First-principles data

Formula, Symmetry, Case, Functional, Remark, Electron effective mass m* [m_e]
Sc3InO6, Pc, -, DFT (PBEsol), -, 0.58
GaBO2S, Ima2, +1.2% [010]/[001] shear strain, DFT (PBE), -, 0.36
HfTiGe2O8, Pm, under uniaxial strain of +0.8% in the [010] direction, DFT (PBE), doubtful, 5.06
PbMnCl2I2, -, "atomically thin sheet, biaxial strain ε_∥ = +2.4%", DFT (PBEsol), doubtful, 2.64